rhombohedral ZnInGaO₄ [R3m, rhombohedral], Co-on-In substitution (CoIn), modeled as ordered, uncharged defect by r²SCAN -> separation between the cobalt atom and each of its 3 nearest oxygen atoms 1.99 Å, radial force constant kr between Co and each of its 3 nearest O neighbours 3.3 eV/Å², d(Co–O) for the 4th–6th nearest O atoms 1.99 Å, k_stretch(Co–O) for the 4th–6th nearest O 3.0 eV/Å²